First-principles data

hexagonal Zn2Sc (space group P63/mmc, No. 194)
functional: HSE
atomic volume: 17.1 Å³/atom

orthorhombic RhNb (space group Pmma, No. 51), Rh-site Co (Co_Rh) (site 2 of 2), 1 out of 12
functional: r²SCAN
electronic DOS in a window of about ±0.4 eV centered on the Fermi energy: 0.871 states/eV per atom